Calculated properties

Task: estimate the r2SCAN meta-GGA result for interstitial H in alpha-quartz SiO2 (space group P3221) (charge +1, atom: O with 1 H at 1.00 Å and 2 Si at 1.75 to 1.76 Å, 1.0 Å from the defect).
Answer: O Bader charge q (ground state) -1.56 e and change in O Bader charge relative to the perfect crystal 0.06 e

Task: estimate the r²SCAN on r²SCAN+rVV10 geometries result for a surface O atom (bonded to Hf, and to Hf of the adsorbate; accepting an H bond from O; level with the adsorbate-free surface's top heavy atom) beside the adsorbed product of the step O-Hf(NMe2)3* → O-Hf(NMe2)(NMeCH2)* + HNMe2 (earlier: Hf(NMe2)4 binds at O-H and loses NMe2 as HNMe2) on hydroxylated monoclinic HfO2(-111), with 2.3 terminal OH and 2.3 bridging OH per nm² (coverage 0.76 per nm²) (remark: the product may have lower forms).
Answer: ground-state q_Bader(O) -1.24 e and net Bader charge of the core-ionized oxygen atom, core-hole charge included -0.74 e